Simulation summary

Compound, System, Theory, Remark, Energy of substitution [eV]
body-centered cubic molybdenum, "substitutional Na atom, 1 of 32 replaced", LDA, doubtful: it includes the strain energy of another functional's geometry, 2.92